compound  case  method  remark  quadrupole coupling C_Q of ¹⁷O [MHz]
a-InGaZnO₄ (cooling rate 270 K/ps)  O atom (bonded to 2 In and 2 Zn at 1.98 to 2.25 Å), quenched sample no. 6, free of defects  HSE06 on r2SCAN geometries  such values missed their lab check; a learned potential made the glass  -2.53